Simulation summary

PBEsol with a finer k-mesh on r²SCAN+rVV10 geometries predicts that the Ru/o-Hf0.5Zr0.5O2/Ru stack in short circuit ((111)-oriented Pca2_1 film, (0001)-oriented metal) (6 cation planes thick, ordered alloy, hcp Ru strained to fit the film, abrupt single-domain model, polarization counted from cubic fluorite, polarized from bottom to top, with one O vacancy just above cation plane 5 from the bottom (by its place in the cubic fluorite), on a site that is threefold in the bulk, one per 45 Å², neutral cell) (remark: not checked against measurements) has a ΔE_vac (ref. O2, 0 K, uncorrected) of 5.10 eV.